Computed values

An In atom (neighbours O at 2.01, 2.06, 2.14, 2.26, 2.36 and 2.51 Å; nearest metal Ga at 3.01 Å; 5.23 Å from the defect) at an O vacancy (charge +1; the missing O was bonded to 2 Ga and 1 Zn; nearest metals Ga at 1.8 Å, Ga at 2.0 Å, Zn at 2.5 Å, Zn at 3.1 Å and In at 3.3 Å) in a-InGaZnO₄ cooled at a rate of 270 × 10¹² K/s was studied in r²SCAN (remark: not checked against measurements; a learned potential made the glass; this method's Ga and In couplings were 30 to 70% too small in two measured radicals; the isotropic part lacks core polarization; this form is never the stable one in HSE06), where its Fermi contact term for ¹¹⁵In equals 39.2 MHz, its smallest-magnitude principal value of the ¹¹⁵In hyperfine tensor equals 38.2 MHz, its middle eigenvalue of the In-115 hyperfine matrix (ordered by magnitude) equals 38.5 MHz and its ¹¹⁵In hyperfine coupling tensor principal component (largest in magnitude) equals 40.9 MHz.